Calculated properties

Ba4Zn6TlInSn8 in I-42m was studied in HSE06, where its computed band gap equals 0.00 eV. Ba2Cu2Cr2TeS5 in Pm was studied in PBEsol+SOC, where its total magnetic moment per atom equals 0.50 μB/atom. Within MACE-MPA-0 (machine-learned potential), Ni8Al in I4/mmm is found to have a lowest optical-branch frequency at the BZ center (negative for an imaginary mode) of 162.3 cm^-1. Within PBEsol, Fe5CoNi2 in I4/mmm (+2% biaxial strain in the (001) plane) (remark: doubtful) is found to have a strain energy Es of 7.042 meV/atom.